DFT results

According to r²SCAN+rVV10, the band of the antisymmetric Si-Cl stretch of Cl bonded to Si (3 modes per cell) at the reacting site after the step O-SiMe3* + Si2Cl6 → O-Si(SiCl3)Cl2* + SiMe3Cl (earlier: SiMe3(NMe2) binds at O-H and loses NMe2 as HNMe2; SiCl3 = trichlorosilyl) on hydroxylated α-cristobalite SiO2(101) (single silanols, 4.9 OH/nm²) (slab model with a cell area of 1.6 nm²) (remark: such values missed their lab check in r2SCAN+rVV10; the product may have lower forms) has a harmonic wavenumber of the band's lowest mode of 576 cm-1, a harmonic wavenumber of the band's highest mode of 605 cm-1, a harmonic wavenumber (as seen by a field normal to the surface) of 601 cm-1 and a harmonic wavenumber (as seen by a field parallel to the surface) of 593 cm-1.